RPBE run on Cu2FeSnS4 in I-42m, +1.5% uniaxial strain along [110] finished: net spin moment = 0.5 μ_B/atom